Relaxed structures from a DFT study of interstitial H near the interface of amorphous Al2O3 on amorphous Si3N4

They can include metastable forms and reference structures, such as a clean host or a free molecule. Learned potentials proposed many of the starting structures, and made any amorphous part.

A periodic cell (Al104HN144O156Si108, charge -1), relaxed in HSE06:
513
Lattice="11 11 0 -11 11 0 0 0 22.616" pbc="T T T"
Si 0.872 6.192 0.139
O 0.108 4.731 0.219
Si -5.178 12.121 0.25
Si 5.855 12.12 0.227
N -4.384 13.665 0.244
N 6.615 13.661 0.198
O 0.125 15.727 0.236
N 4.546 15.823 0.248
Si 0.893 17.184 0.154
N 4.521 4.842 0.285
N 0.114 10.231 0.432
N -0.274 12.918 0.41
N -0.236 1.906 0.454
O 0.009 7.521 0.485
O 0.026 18.504 0.522
N 0.16 21.216 0.481
Si -0.874 8.885 0.701
Al 1.994 9.889 0.745
Si 6.016 15.177 0.741
Si -0.84 19.875 0.737
N 2.286 3.227 0.793
Al -8.95 9.882 0.772
N 2.3 14.203 0.769
Si -5.013 15.184 0.776
Al -2.157 2.342 0.968
Al -2.233 13.361 0.969
O 8.637 11.544 1.099
O -2.444 11.566 1.113
Si 3.179 12.719 1.069
Si -7.807 12.756 1.085
N 2.189 6.033 1.177
N 2.226 17.015 1.171
Si 3.142 4.617 1.298
N -8.986 11.602 1.324
N 1.963 11.605 1.318
Si 3.172 15.594 1.262
Si 3.294 7.315 1.412
N -4.083 9.102 1.399
N 6.921 9.121 1.395
Si 3.343 18.295 1.405
Si 0.298 11.65 1.508
Si 0.362 0.637 1.572
N -2.2 6.007 1.637
N -2.248 17.045 1.668
N -5.011 11.516 1.816
N 6.114 11.572 1.81
N -8.443 8.667 2.016
N 2.473 8.68 2.019
Si -3.55 10.696 1.998
Si 7.542 10.689 1.994
N -4.541 4.627 2.318
N -1.492 8.977 2.253
N -4.581 15.664 2.349
N -1.486 19.982 2.281
N -6.263 6.947 2.363
N 4.682 7.002 2.387
Si -5.109 8.298 2.545
Si 5.842 8.349 2.522
N 4.048 12.842 2.545
Si -2.83 4.721 2.648
Si -2.311 7.455 2.601
N -6.944 12.905 2.552
Si -2.377 18.503 2.622
N -2.143 3.142 2.682
N -2.175 14.17 2.678
Si -2.867 15.746 2.671
N 3.708 15.444 2.941
N 3.659 4.501 2.986
Si 4.929 11.394 3.035
N 4.814 9.596 3.103
Si -6.209 11.345 3.113
N -0.088 11.319 3.138
N 0.026 0.257 3.209
Si 5.087 5.463 3.178
N -6.099 9.508 3.2
Si 5.129 16.416 3.151
N -3.865 7.411 3.333
N 7.066 7.49 3.353
Si -7.755 9.242 3.498
Si 3.172 9.302 3.456
Si -1.317 10.127 3.572
Si 9.742 10.12 3.611
N -2.916 10.782 3.626
N 8.133 10.792 3.641
Si -7.616 13.94 3.733
Si 3.376 13.916 3.708
N -7.983 10.902 3.93
N 2.821 10.951 3.901
N 1.728 2.424 4.043
N -1.424 7.184 3.994
N 1.684 13.509 3.963
N 0.389 4.86 4.115
Si 1.316 11.84 4.057
N 0.335 15.933 4.128
N -1.575 18.199 4.062
Si -9.503 11.716 4.158
Si -2.114 3.099 4.44
N -2.541 4.96 4.431
Si -2.137 14.111 4.435
N 5.629 11.708 4.548
N -5.373 11.76 4.537
N -2.589 15.964 4.453
Si -0.802 5.788 4.667
Si -3.747 6.389 4.708
Si -0.883 16.814 4.7
Si -3.766 17.449 4.715
N -5.265 5.568 4.773
N -5.311 16.661 4.792
H 2.877 17.135 4.775
Si 0.734 3.513 4.989
Si 7.241 11.441 4.976
Si -3.785 11.454 4.96
Si 0.709 14.575 4.968
N -8.226 8.657 5.057
N 2.749 8.802 5.113
N -0.975 9.498 5.15
N -0.971 20.483 5.185
N -3.304 13.203 5.293
N 7.692 13.196 5.288
N 4.03 13.79 5.34
N -6.935 13.851 5.354
N -0.757 2.783 5.515
Si -1.634 7.941 5.523
N -0.759 13.796 5.49
Si 2.703 10.499 5.593
Si -1.69 18.969 5.603
N -9.705 11.043 5.735
N 1.147 11.246 5.685
Si 2.934 18.143 5.839
Si -8.16 10.171 5.928
Si -6.088 12.431 5.887
Si 4.896 12.386 5.891
N -3.329 7.47 5.963
N -3.388 18.485 6.012
N -0.717 6.667 6.185
N -0.775 17.674 6.22
N -3.787 10.317 6.315
N 7.227 10.32 6.349
Si 5.198 5.542 6.421
Si -0.144 10.42 6.351
Si 5.222 16.505 6.406
Si -0.095 21.379 6.37
N 1.51 3.727 6.526
Si 2.949 7.84 6.481
N 1.506 14.729 6.499
N -6.395 7.202 6.566
N -7.128 11.345 6.626
N 3.805 11.29 6.613
Si 3.184 3.454 6.705
N 4.624 7.254 6.721
Si 3.173 14.446 6.687
Si -3.806 13.929 6.804
Si 7.185 13.895 6.804
Si -3.824 8.676 7.04
N -1.273 11.512 7.046
N 9.768 11.501 7.039
N 3.791 4.974 7.073
Si 7.177 8.684 7.1
N 3.798 15.959 7.062
Si -0.959 2.165 7.183
N 1.845 6.744 7.243
N 6.047 12.639 7.177
N -4.928 12.674 7.179
Si -0.963 13.174 7.164
N 6.294 15.371 7.25
N 1.831 17.711 7.172
N -4.71 15.408 7.257
Si -2.659 10.705 7.538
Si 0.165 6.513 7.57
N 0.432 9.429 7.617
Si 8.389 10.696 7.551
Si 0.172 17.51 7.563
N -2.261 9.013 7.714
N 8.768 8.994 7.71
N -7.864 9.225 7.67
N 0.399 20.422 7.673
N -2.384 2.864 7.827
N 3.179 8.995 7.832
N -2.365 13.908 7.817
Si -6.605 8.106 7.986
Si 0.881 3.935 8.138
N -7.495 13.545 8.139
N 3.496 13.535 8.124
Si 0.881 14.938 8.121
Si 4.547 8.015 8.24
Si -7.468 11.841 8.219
Si 3.525 11.84 8.215
Si 2.914 16.886 8.221
Si 2.932 5.85 8.255
N -4.938 8.47 8.431
N 0.24 2.404 8.489
N -0.306 5.082 8.468
N 0.263 13.389 8.461
N -0.318 16.065 8.461
N 6.166 8.453 8.57
Si -0.861 8.871 8.614
Si -9.191 9.695 8.605
Si 1.813 9.659 8.624
Si -0.854 19.843 8.657
N 2.045 11.327 8.819
N -8.969 11.367 8.825
Si 6.265 12.122 8.818
Si -4.739 12.152 8.816
N -0.34 7.375 8.961
N -3.391 11.087 9.043
Si -4.965 15.09 9.026
Si 6.034 15.082 9.015
N -0.311 18.351 8.984
N 2.144 4.613 9.086
N 7.627 11.07 9.053
N 2.147 15.626 9.057
N 3.759 18.021 9.26
N 3.817 6.904 9.396
N -6.227 11.529 9.386
N 4.771 11.483 9.368
Si -2.722 3.249 9.478
Si -2.71 14.271 9.47
Si 3.264 3.442 9.6
N -3.497 4.821 9.566
N -4.296 13.585 9.57
N 6.681 13.567 9.569
Si 3.255 14.458 9.578
N -3.497 15.841 9.579
Si 1.181 1.564 9.688
Si 1.186 12.551 9.672
Si -0.424 6.042 9.944
Si -0.415 17.008 9.948
N -1.082 9.807 9.971
N -6.332 15.331 10.009
N 4.656 15.364 9.968
N -1.095 20.772 10.016
Si -4.871 8.467 10.172
N 1.611 20.179 10.247
Si 6.18 8.457 10.303
N 1.601 9.158 10.259
Si -2.629 10.332 10.408
Si 8.381 10.342 10.444
N 2.333 2.474 10.648
Al -7.917 8.163 10.639
N 2.342 13.468 10.62
Al 3.062 8.136 10.7
N -1.67 3.081 10.823
O -4.73 6.763 10.777
N -6.304 9.146 10.848
N -1.663 14.075 10.819
Si -3.352 5.768 10.873
O -1.795 6.189 10.916
O 6.296 6.768 10.855
N 4.693 9.121 10.864
Si 0.299 10.063 10.947
Si -6.409 10.884 10.934
Si 4.579 10.866 10.941
Si -3.338 16.755 10.908
O -1.779 17.17 10.939
N 0.263 0.854 10.974
Al 4.563 5.828 11.038
N 0.274 11.853 10.971
Al 4.586 16.836 11.027
Si 0.311 21.064 10.954
O 0.701 5.931 11.07
N -3.561 9.038 11.104
O 0.706 16.876 11.074
N 7.461 9.069 11.21
Si -1.165 1.615 11.569
Si -1.17 12.601 11.56
N -2.342 11.412 11.675
N 8.652 11.445 11.684
O 3.427 6.917 11.947
O 3.254 11.127 11.927
O 3.445 17.931 11.885
O -7.728 11.126 11.952
N 5.675 11.445 12.124
N -5.32 11.474 12.115
Al -8.35 12.779 12.321
Al 2.643 12.778 12.302
Al -1.783 4.04 12.402
O -3.354 5.007 12.418
O 0.007 9.607 12.426
Al -1.774 15.02 12.41
O -3.344 15.989 12.446
O 0.027 20.624 12.443
O 4.952 5.2 12.818
Al 0.931 5.813 12.766
O 4.949 16.188 12.787
Al 0.927 16.801 12.771
Al -3.725 8.486 12.9
Al -3.654 11.332 12.885
Al 7.349 11.316 12.894
Al 7.299 8.477 12.983
O -7.016 13.789 13.104
O 3.985 13.779 13.086
O -1.184 2.35 13.185
O -1.195 13.333 13.177
O -0.449 4.728 13.259
Al -6.296 10.259 13.347
O -0.445 15.712 13.274
O 1.972 4.456 13.362
Al -6.713 7.275 13.439
O -4.848 7.258 13.432
Al 4.737 10.243 13.383
Al -5.659 12.768 13.437
Al 5.338 12.76 13.434
O 1.98 15.45 13.358
Al 4.3 7.258 13.477
O 6.165 7.255 13.49
O 1.423 1.717 13.717
O 1.126 7.203 13.71
Al -1.081 9.744 13.689
O 1.424 12.715 13.709
O 1.13 18.194 13.711
Al -1.062 20.741 13.709
Al -4.522 5.516 13.798
O -2.147 8.291 13.76
Al -4.511 16.505 13.825
O -2.121 19.284 13.807
Al 0.607 3.372 13.913
Al 3.667 4.423 13.949
O -7.08 8.874 13.903
O 3.933 8.866 13.919
O -4.385 9.863 13.853
O 6.616 9.863 13.899
O -3.925 12.794 13.931
O 7.073 12.785 13.929
Al 0.621 14.369 13.922
Al 3.677 15.419 13.934
O -2.264 10.926 14.254
O 8.742 10.919 14.257
O -6.53 11.589 14.471
O 4.475 11.587 14.48
O 3.802 6.182 14.788
Al -2.205 12.723 14.842
Al 8.796 12.722 14.841
O 3.808 17.188 14.756
O 0.254 9.87 14.883
O 0.266 20.866 14.903
Al 0.866 8.209 15.016
Al 0.987 11.537 15.043
Al 0.878 19.203 15.021
O -3.152 5.985 15.063
Al -10.009 11.54 15.051
O 5.947 15.297 15.138
O -3.137 16.983 15.094
O -5.045 15.299 15.164
Al -2.2 7.442 15.361
Al -2.181 18.435 15.406
O -2.261 3.434 15.491
Al -3.537 10.269 15.53
O -2.254 14.431 15.501
Al 7.471 10.273 15.562
O -0.503 1.263 15.715
O 0.541 3.578 15.691
O 3.382 3.702 15.675
O -0.5 12.271 15.71
O 0.553 14.575 15.696
O 3.39 14.698 15.66
O -0.494 7.396 15.941
O -0.473 18.397 15.963
O -8.67 11.133 16.11
O 2.327 11.128 16.101
Al -3.545 4.584 16.167
Al 3.086 6.772 16.249
O 2.178 8.287 16.199
Al -6.742 11.262 16.187
Al 4.253 11.261 16.196
Al -3.534 15.581 16.192
Al 3.101 17.77 16.228
O 2.194 19.287 16.196
O -2.901 8.781 16.31
O 8.11 8.783 16.342
O -4.969 10.701 16.419
O 6.027 10.694 16.446
O -2.835 11.876 16.43
O 8.16 11.874 16.432
Al -6.052 14.474 16.512
Al 4.952 14.469 16.503
O 1.735 5.693 16.596
O 1.753 16.691 16.592
Al -0.944 3.582 16.651
Al 1.961 3.942 16.696
Al -0.934 14.576 16.658
Al 1.976 14.94 16.692
O -6.12 12.768 16.872
O 4.874 12.765 16.884
Al 0.149 6.305 17.181
Al 0.167 17.294 17.192
O -1.226 5.193 17.345
Al -8.671 9.724 17.266
Al 2.319 9.726 17.265
Al -4.387 12.307 17.281
Al 6.61 12.307 17.295
O 6.801 14.2 17.342
O -1.215 16.19 17.345
Al -1.091 11.814 17.355
Al 9.91 11.813 17.365
O -4.188 14.196 17.359
O -4.207 5.676 17.547
O -7.016 10.116 17.579
O 3.974 10.114 17.585
O -4.207 16.675 17.573
O 4.152 17.82 17.637
O 4.143 6.818 17.655
O -1.414 2.495 17.963
O -1.431 10.189 18.038
O -1.408 13.492 17.977
O 9.554 10.205 18.084
O -6.451 15.154 18.11
O 4.541 15.162 18.093
Al -5.152 6.976 18.213
Al 5.84 6.97 18.236
Al -2.793 8.962 18.205
Al 8.207 8.958 18.236
O 1.492 3.427 18.32
O -4.642 8.612 18.281
O 6.36 8.604 18.305
O 1.503 14.42 18.311
O 0.471 0.818 18.375
O 0.481 11.807 18.359
O 1.335 9.272 18.603
Al -5.586 10.102 18.629
Al 5.413 10.099 18.627
O 1.338 20.279 18.605
Al 6.303 15.34 18.742
O 0.792 6.444 18.802
O -2.041 7.439 18.803
O -4.304 11.39 18.831
O 6.707 11.376 18.84
Al -4.694 15.325 18.756
O 0.818 17.439 18.807
O -2.024 18.442 18.826
Al 3.657 6.215 19.301
Al -0.035 10.287 19.277
Al 3.665 17.213 19.281
Al -0.018 21.301 19.309
Al 1.468 1.914 19.437
Al -1.814 5.764 19.357
Al 1.473 12.913 19.422
Al -1.824 16.767 19.385
Al -1.792 3.15 19.525
Al -1.797 14.15 19.539
O -3.086 4.462 19.587
O -3.089 15.465 19.606
O -7.745 12.79 19.697
O 3.262 12.792 19.703
Al -6.987 14.365 19.669
Al 4.014 14.369 19.654
O -0.66 4.465 19.766
O -5.619 6.147 19.812
O 5.365 6.158 19.84
O -0.661 15.473 19.772
Al 1.093 4.801 19.921
Al 1.262 7.819 19.855
Al 1.096 15.811 19.93
Al 1.279 18.821 19.858
O 2.938 4.788 19.983
O 3.076 7.716 19.991
O -2.989 9.451 20.044
O 2.943 15.792 19.977
O 3.091 18.714 19.982
O 8.006 9.434 20.093
O -6.483 10.161 20.154
O 4.515 10.157 20.156
O -5.303 14.425 20.205
O 5.701 14.418 20.178
Al -3.115 11.282 20.302
Al 7.909 11.276 20.306
O 8.112 13.072 20.342
O -0.15 8.778 20.392
O -1.214 11.263 20.445
O -2.896 13.08 20.372
O -0.129 19.778 20.41
O 9.797 11.248 20.497
Al -1.803 8.177 20.586
Al -1.777 19.178 20.616
O -9.601 11.511 20.706
O 1.402 11.526 20.7
O 1.032 3.13 20.925
O 1.034 14.138 20.915
Al -7.672 11.344 20.972
Al 3.324 11.339 20.963
O 1.133 6.307 21.148
O -1.915 6.442 21.067
O -1.926 17.448 21.092
Al -6.887 8.695 21.168
Al 4.099 8.698 21.174
Al -3.788 14.397 21.241
Al 7.222 14.387 21.211
O 1.137 17.31 21.158
O -5.07 8.088 21.455
O 5.914 8.091 21.485
Al -0.048 0.493 21.746
Al -0.069 11.515 21.695
Al -5.654 6.326 21.847
O -4.258 11.046 21.797
O 6.763 11.047 21.795
Al 5.324 6.333 21.872
O -8.108 9.758 21.886
O 2.864 9.757 21.879
O -4.143 5.242 22.193
Al -3.948 9.232 22.207
Al 7.075 9.23 22.189
O -4.172 16.252 22.221
O -2.195 3.701 22.263
O -2.137 8.78 22.263
O -2.216 14.735 22.28
O -2.107 19.778 22.296
N -6.81 12.234 22.388
N 4.203 12.173 22.41
Al -2.261 5.458 22.502
O -7.06 7.427 22.471
O 3.91 7.447 22.489
Al -2.3 16.486 22.534
Si 0.795 3.243 22.586
Si 0.793 14.24 22.576
